Calculations on the (0001) face of trigonal As₆Ca₃Cd₆La₃NaSe₅ (space group P3m1) with DFT (r2SCAN) yield a surface energy σ of 0.46 J m-2.